First-principles data

At the PBEsol ΔSCF on r2SCAN+rVV10 geometries level, a surface O atom (bonded to H and Si, and to B of the adsorbate; donating an H bond to O; 0.2 Å below the adsorbate-free surface's top heavy atom) beside intact adsorbed BF3 on amorphous SiO2 with 4.1 OH per nm² (coverage 0.69 per nm²) (remark: its lab check passed, but had no case like this; one small patch, and a learned potential made the glass; the surface is metastable, as it has a lower form; at best metastable, as a reacted form is lower) shows a core-level O 1s binding energy (from the vacuum level of the adsorbate-free surface, calibrated to one measured line) of 539.76 eV and a core-level O 1s binding-energy shift (relative to the substrate's own line) of 1.60 eV. At the HSE06 ΔSCF on r2SCAN+rVV10 geometries level, a surface O atom (bonded to 2 Al, and to Al of the adsorbate; accepting an H bond from O; 0.1 Å below the adsorbate-free surface's top heavy atom) beside the adsorbed product of the step O-AlMe(OiPr)* + H2O → O-Al(OH)(OiPr)* + CH4 (earlier: AlMe2(OiPr) monomer binds at O-H and loses Me as CH4) on hydroxylated α-Al2O3(0001), with 15.3 bridging OH per nm² (coverage 0.73 per nm²) (remark: its lab check passed, but had no case like this; the product may have lower forms) shows a core-level O 1s binding energy (from the vacuum level of the adsorbate-free surface, calibrated to one measured line) of 533.80 eV and a core-level O 1s binding-energy shift (relative to the substrate's own line) of -0.36 eV. According to HSE06 ΔSCF on r2SCAN+rVV10 geometries, a surface O atom (bonded to 3 Hf, and to Ta of the adsorbate; 1.0 Å below the adsorbate-free surface's top heavy atom) beside the adsorbed product of the step O-H* + TaCl5 → O-TaCl4* + HCl on OH-terminated m-HfO2(-111) (terminal OH: 2.3 nm⁻², bridging OH: 2.3 nm⁻²) (θ = 0.76 nm⁻²) (remark: its lab check passed, but had no case like this; the product may have lower forms) has a core-level O 1s binding energy (from the vacuum level of the adsorbate-free surface, calibrated to one measured line) of 535.54 eV and a core-level O 1s binding-energy shift (relative to the substrate's own line) of 0.35 eV.